Simulation summary

crystal	symmetry	system	method	remark	result
B1 Ca1 Ge1 P1	P4/nmm, No. 129	-	DFT-LDA	-	electronic density of states near the Fermi level (within about 0.2 eV) 0.273 states/eV per atom
ZrCd2	I4/mmm	(110) surface, 6.6 Å film	DFT (PBEsol)	-	electronic density of states near the Fermi level (within about 0.2 eV) 0.963 states/eV per atom
MnP-type IrSi	Pnma	(001) surface, 12.5 Å film	WC	-	electronic density of states near the Fermi level (within about 0.2 eV) 0.459 states/eV per atom
orthorhombic PtSi	-	(001) face, slab thickness = 9.0 Å	DFT (PBE)	-	electronic density of states near the Fermi level (within about 0.2 eV) 0.398 states/eV per atom
bcc Li	-	(110) face, slab thickness = 9.7 Å	PBE+D3(BJ)	-	electronic density of states near the Fermi level (within about 0.2 eV) 0.482 states/eV per atom
bcc Au	-	(111) face, slab thickness = 16.2 Å	PBE+D3(BJ)	-	electronic density of states near the Fermi level (within about 0.2 eV) 0.272 states/eV per atom
TaPtS3Se	Pm	-	DFT-LDA	-	electronic density of states near the Fermi level (within about 0.2 eV) 0.556 states/eV per atom
D023 HfAl3	-	(100) face, slab thickness = 9.8 Å	DFT-LDA	-	electronic density of states near the Fermi level (within about 0.2 eV) 0.380 states/eV per atom
Ni1 Pd1	R-3m, No. 166	-	DFT (PBE)	-	electronic density of states near the Fermi level (within about 0.2 eV) 1.625 states/eV per atom; average Fermi velocity 2.797 10⁵ m/s; spin polarisation near the Fermi level -77.76 %
beta-LiPb	-	(110) face, slab thickness = 7.4 Å	DFT (PBEsol)	-	electronic density of states near the Fermi level (within about 0.2 eV) 0.404 states/eV per atom
Mo1 Si4 W1	P4/mmm, No. 123	(110) face, slab thickness = 6.8 Å	optB88-vdW	-	electronic density of states near the Fermi level (within about 0.2 eV) 0.616 states/eV per atom
TiSiGe	Fdd2	-	DFT (PBEsol)	-	electronic density of states near the Fermi level (within about 0.2 eV) 0.360 states/eV per atom
Ir1 O4 V1	Cmmm, No. 65	-	DFT-LDA	-	electronic density of states near the Fermi level (within about 0.2 eV) 0.506 states/eV per atom
orthorhombic NiGe	Pnma	(100) surface, 10.8 Å film	r2SCAN meta-GGA	-	electronic density of states near the Fermi level (within about 0.2 eV) 0.427 states/eV per atom
C14 ScMn2	P63/mmc	(10-10) surface, 12.6 Å film	DFT (PBEsol)	doubtful	electronic density of states near the Fermi level (within about 0.2 eV) 1.064 states/eV per atom
Al1 Ca1 Si1	-	(11-20)-oriented film, thickness: approx. 10 Å, indexing: ordered cell	PBE+D4	-	electronic density of states near the Fermi level (within about 0.2 eV) 0.468 states/eV per atom
Cu	Fm-3m, No. 225	(111) face, slab thickness = 22.6 Å	DFT (PBEsol)	-	electronic density of states near the Fermi level (within about 0.2 eV) 0.312 states/eV per atom
Al1 Mo1 Ti2	Fm-3m, No. 225	(110) face, slab thickness = 6.7 Å	DFT (PBEsol)	-	electronic density of states near the Fermi level (within about 0.2 eV) 1.107 states/eV per atom
LaMn2Si2	I4/mmm	(101) surface, 11.1 Å film	r2SCAN meta-GGA	-	electronic density of states near the Fermi level (within about 0.2 eV) 0.676 states/eV per atom; spin polarisation near the Fermi level -18.21 %; largest on-site spin moment 3.300 Bohr magnetons
Re1 Se4 W1	Cm, No. 8	free-standing 2D crystal, 2 monolayers	optB88-vdW	-	electronic density of states near the Fermi level (within about 0.2 eV) 0.400 states/eV per atom
L10 PdPt	P4/mmm, No. 123	(101) face, slab thickness = 11.4 Å	r²SCAN+rVV10	-	electronic density of states near the Fermi level (within about 0.2 eV) 1.895 states/eV per atom
As1 Fe2 I1	P4mm, No. 99	free-standing 2D crystal, 4 monolayers	rev-vdW-DF2	-	electronic density of states near the Fermi level (within about 0.2 eV) 0.638 states/eV per atom; spin polarisation near the Fermi level -1.54 %; largest on-site spin moment 2.362 Bohr magnetons
PdNiSi2	Pmn21	(100) surface, 5.1 Å film	DFT (PBE)	-	electronic density of states near the Fermi level (within about 0.2 eV) 0.375 states/eV per atom
L10 PdAu	-	-	DFT (PBE)	doubtful	electronic density of states near the Fermi level (within about 0.2 eV) 0.665 states/eV per atom